DFT results

According to r2SCAN with HSE06's shift, amorphous Ge22As13Se59Te6 (remark: a learned potential made the glass; this method failed a lab check: Tauc gap, between like materials) has a computed Tauc gap of 1.47 eV.
According to r2SCAN with HSE06's shift, (Al2O3)0.327(SiO2)0.639(P2O5)0.034 glass (remark: a learned potential made the glass) has a computed Tauc gap of 6.36 eV and a refractive index at 633 nm of 1.519.